crystal & theory & remark & 200 °C forward rate constant, log10(k/s⁻¹) & 300 °C forward rate constant, log10(k/s⁻¹) & 400 °C forward rate constant, log10(k/s⁻¹) & log10 k_b (s⁻¹ per site, unit coverages) at 300 °C & log10 γ at 300 °C, γ = reaction probability per gas-surface collision \\
\hline
the reaction C2H6* → 2 CH3* on Al-terminated Al3Ta(110) & harmonic transition-state theory on rev-vdW-DF2 & this method missed its lab check on barriers & -14.6 & -10.0 & -6.8 & -9.8 & -22.2 \\